[TM] 3C-SiC: calculated widest gap near the Fermi level = 1.283 eV, calculated gap between filled and empty levels = 1.283 eV [expt.: band gap 2.2 eV (β (cubic, diamond-type))]
[PBEsol] Sc2Ag2Al (Cmmm, no. 65): volume = 18.7 Å³ per atom